DFT-PBEsol run on diamond cubic Si (Fd-3m), Al substituting for Si, 1 in 54 (remark: doubtful: it includes the strain energy of another functional's geometry) finished: energy of substitution = 1.0 eV
MACE-MPA-0 (machine-learned potential) run on MnP-type NiSi (Pnma), Al substituting for Si, 1 in 16 finished: energy of substitution = -0.1 eV
DFT-r2SCAN run on aluminium antimonide (AlSb) (P3m1), Ge replacing Al, 1 of 18 replaced (remark: doubtful: it includes the strain energy of another functional's geometry) finished: energy of substitution = 1.3 eV
DFT-PBE run on LuNbSe₄ (P-6m2), Ti replacing Nb, 1-in-4 doping, with -1% equibiaxial strain parallel to (0001) (remark: doubtful: it includes the strain energy of another functional's geometry) finished: energy of substitution = -0.3 eV